DFT results

Compound & System & Functional & Vacuum work function [eV] \\
\hline
Zr$_{2}$CuZn$_{6}$ & (0001)-cut slab, film thickness ~11 Å, plane indexed on the ordered lattice, Hg replacing the outermost Zn atoms & WC & 3.06 \\